Calculated properties

When Mo2Re2S7Se in P3m1 (at 1 GPa) is calculated with vdW-DF3-opt1, the density of states N(E) averaged over approximately EF ± 0.4 eV is 0.519 states/eV per atom.
We ran r2SCAN on Ba3Sc2Bi4 in C2/m (-1.5% biaxial strain in the (100) plane) and found that its a-axis length is 15.89 angstrom, its cell length b is 4.879 angstrom, its c-axis lattice parameter is 10.64 angstrom, its density ρ is 6.330 g cm⁻³, its mean NN distance is 3.065 angstrom and its shortest center-to-vertex distance in the Sc coordination polyhedron is 2.788 angstrom.